Compound, Space group, Theory, Unscreened plasma frequency [eV], Root-mean-square Fermi velocity [×10⁵ m/s], Interconnect figure of merit ρλ [×10⁻¹⁶ Ω m²], Smallest intraband plasma frequency [eV], Maximum plasma frequency [eV], Best-axis ρλ [×10⁻¹⁶ Ω m²]
Ca2Pt4ZnGe3, P-4m2, r2SCAN, 4.52, 5.46, 13.7, 3.23, 5.04, 10.7
AgAuGa, P-6m2, r2SCAN, 7.19, 10.3, 11.0, 6.14, 7.66, 10.2